Formula, Space group, System, Functional, Remark, Result
rhombohedral GeSb2Se2Te2, "R3m, no. 160", "two-dimensional (2D) nanosheet, 1 ML", LDA, doubtful, ionization potential 5.34 eV
tetragonal Ni2ZnO4, "I41/a, no. 88", -, PBEsol+U, -, density of states within about 0.4 eV of the Fermi level 0.238 states/eV per atom; spin polarisation near the Fermi level 99.96 %; largest spin moment on one atom 1.169 μB
Cr2ICl2Br3, -, two-dimensional (2D) nanosheet, RPBE+U, -, ionization potential 6.66 eV
rhombohedral YSc2InN4, "R3m, no. 160", "point defect In_Y⁰, vs. pure elements, 32 atoms/cell", LDA, doubtful: it includes the strain energy of another functional's geometry, defect formation energy 4.12 eV
MoSeTe, P-3m1, "sheet, 1 layer", GLLB-SC, -, hole mass (harmonic mean over directions) 0.816 m_e
monoclinic Zr2Ti2NbN5, "C2/m, no. 12", "(100)-oriented surface, film thickness 13.4 Å", r²SCAN, -, work function 3.71 eV
PtCoSi4, R-3m, -, GGA-PBEsol, -, lattice constant a 3.866 Å; lattice constant c 19.58 Å; density 7.201 g/cm³; mean distance to the nearest neighbour 2.317 Å; shortest distance between two atoms 2.257 Å
In2Al2AsSb3, Pm, -, PET-OMAD-S (machine-learned potential), -, shear modulus (Hill average) 22.10 GPa; Young's modulus (Hill average) 57.58 GPa; highest zone-centre vibration of the computed cell 303.5 cm⁻¹; Poisson's ratio (Hill average) 0.303; Vickers hardness (empirical estimate) 3.337 GPa; longitudinal speed of sound in a polycrystal 3.949 km/s
rhombohedral ScAlO3, "R3c, no. 161", "(11-20)-oriented surface, film thickness 10.1 Å", PW91, -, ionization potential 6.69 eV
tetragonal Al5P4As, "I-4, no. 82", "(100)-oriented surface, film thickness 8.7 Å", GGA-PBEsol, -, mean distance to the nearest neighbour 2.355 Å; distance between the film's outermost nuclei 7.969 Å; shortest distance between two atoms 2.304 Å
covellite CuS, "P63/mmc, no. 194", "point defect Ag_Cu (3-fold site), 4.17% Ag doping", GGA-PBEsol, -, lattice constant a 3.765 Å; lattice constant c 16.15 Å; mean distance from the doped site to its 3 nearest neighbours 2.319 Å; change in volume per atom 1.010 %
trigonal Al3NPAs, "P3m1, no. 156", "(11-20)-oriented surface, film thickness 5.5 Å", HSEsol, -, calculated band gap 1.37 eV